DFT results

According to DFT (r2SCAN), ScFe4Zn8 [I4/mmm] has a magnetic moment of 0.0 μB/atom. According to r²SCAN+rVV10, Ag3PuBr7 [Cm] has a magnetic moment of 0.0 μB/atom.